Compound, System, Functional, Remark, Result
a parallel bilayer of HfS2 sliding from AbC AbC to AbC BcA stacking, "sites lettered from the bottom, anions in capitals", rev-vdW-DF2, not checked against measurements; this method probably binds layers somewhat too strongly, layer–layer binding energy E_b in the AbC AbC stacking 19.09 meV Å⁻²; sliding barrier out of AbC AbC stacking 29.06 meV per unit cell; E_b per area for sliding from AbC AbC stacking order 2.565 meV Å⁻²; sliding energy barrier from AbC BcA stacking 2.90 meV per unit cell
MoS2 (5 layers) in stacking configuration AbA→BcB→CaC→AcA→CbC, "sites labeled bottom to top, uppercase for anions and lowercase for cations", optB86b-vdW, not checked against measurements; this method probably binds layers somewhat too strongly, interlayer adhesion energy per interface 25.26 meV Å⁻²
1L-ZrS2 on polar 1L-CuBiP2S6, "√3×√3/1×1 supercell, twist angle 30°, polar layer strained to match, its polarization pointing away from ZrS2, which is on its Cu-free side", rev-vdW-DF2, not checked against measurements; this method probably binds layers somewhat too strongly, interlayer BE 17.53 meV Å⁻²
1L-PtS2 on polar 1L-CuGaP2Se6, "√3×√3/1×1 supercell, twist angle 30°, polar layer strained to match, its polarization pointing away from PtS2, which is on its Cu-free side", r2SCAN+rVV10, "not checked against measurements; the polarity is only the starting one, as the polar layer doesn't keep both", "interlayer BE 19.31 meV Å⁻²; interlayer distance between facing atomic planes 3.090 Å; out-of-plane electrostatic potential difference Δφ, vacuum above minus below -0.403 V; number of electrons transferred per unit area from the polar layer to PtS2 12.04 ×10¹² cm⁻²"
a parallel bilayer of GaSe-type GaTe sliding from AbbA BccB to AbbA CaaC stacking, "sites lettered from the bottom, anions in capitals", LDA, not checked against measurements; the LDA lacks long-range dispersion, interlayer BE 9.96 meV Å⁻²
5-layer stack of BN in Ab Ca Ab Ba Ac stacking, "sites labeled bottom to top, uppercase for anions and lowercase for cations", optB86b-vdW, not checked against measurements; this method probably binds layers somewhat too strongly, interlayer adhesion energy per interface 25.50 meV Å⁻²
4-layer MoSe2 with AbA CaC AbA BcB stacking, "sites labeled bottom to top, uppercase for anions and lowercase for cations", optB86b-vdW, not checked against measurements; sensitive to the choice of valence shells, interlayer adhesion energy per interface 24.97 meV Å⁻²
"a stack of WSe2, MoSe2 and WSe2 (bottom to top) in AbA BcB AbA stacking", "sites lettered from the bottom, anions in capitals, strained to a common lattice", optB86b-vdW, not checked against measurements; sensitive to the choice of valence shells, interlayer adhesion energy per interface 24.95 meV Å⁻²